monoclinic NaAgF₃ [P2₁/c, #14] was studied in DFT (r2SCAN), where its mean Bader charge (Na) equals 0.91 e, its mean Bader charge (Ag) equals 1.24 e and its mean Bader charge (F) equals -0.72 e. Within DFT (r2SCAN), Ba2LaPaO6 [P21/c] is found to have a mean Bader charge (Ba) of 1.57 e, a mean Bader charge (La) of 2.12 e, a mean Bader charge (Pa) of 2.89 e and a mean Bader charge (O) of -1.36 e. Within DFT (r2SCAN), Ti2FeNiBi2 [I-42d] is found to have a mean Bader charge (Ti) of 1.27 e, a mean Bader charge (Fe) of -0.71 e, a mean Bader charge (Ni) of -0.84 e and a mean Bader charge (Bi) of -0.50 e. orthorhombic Ta₂NbP [Cmcm, #63] was studied in DFT (r2SCAN), where its mean Bader charge (Ta) equals 0.51 e, its mean Bader charge (Nb) equals 0.73 e and its mean Bader charge (P) equals -1.75 e. orthorhombic Mg₂Cu₂Al [Immm, #71] was studied in DFT (r2SCAN), where its mean Bader charge (Mg) equals 1.55 e, its mean Bader charge (Cu) equals -1.91 e and its mean Bader charge (Al) equals 0.71 e. Within DFT (r2SCAN), tetragonal Ni₇SbP₂ [I4/mmm, #139] is found to have a mean Bader charge (Ni) of 0.08 e, a mean Bader charge (Sb) of 0.25 e and a mean Bader charge (P) of -0.39 e. tetragonal Pd₉Al₂Bi [P4/mmm, #123] was studied in DFT (r2SCAN), where its mean Bader charge (Pd) equals -0.46 e, its mean Bader charge (Al) equals 1.72 e and its mean Bader charge (Bi) equals 0.71 e. C14H10BrNS [P-1] was studied in r2SCAN+rVV10, where its mean Bader charge (C) equals 0.04 e, its mean Bader charge (H) equals 0.06 e, its mean Bader charge (N) equals -1.28 e, its mean Bader charge (S) equals 0.19 e and its mean Bader charge (Br) equals -0.09 e.